Computed values

With HSE06-D3(BJ)//r²SCAN+rVV10 with a CCSD(T) cluster correction, we obtain for the reaction O-SiHCl2* + H2O2 → O-SiHCl(OOH)* + HCl (co-reactant's ligand exchange; following O-H* + SiHCl3 → O-SiHCl2* + HCl; the grafted Si is bonded to one O of the surface) on (101)-oriented alpha-cristobalite SiO2 with a silanol number of 4.9 OH/nm2 (all single silanols) (simulation box cross-sectional area: 1.63 nm2) (remark: r2SCAN+rVV10 missed its lab check on barriers; a higher saddle may lie on the way) an E(TS) − E(adsorbed reactants) of 0.77 eV, a transition state energy E_TS referenced to the non-interacting reactants of 0.19 eV and a backward activation energy from the adsorbed product complex of 0.66 eV.